crystal; space group; theory; result
tetragonal Ir4PdIn5; P4/mmm; r2SCAN; "shear modulus of elasticity 66.5 GPa; Young's modulus 178 GPa; Poisson ratio 0.34; ρ_calc 14.2 g cm⁻³; bulk modulus 182 GPa; universal anisotropy index A^U 0.60"
rhombohedral CaLa2Ag2Al7; R-3m; r2SCAN; ΔH_f -0.43 eV/atom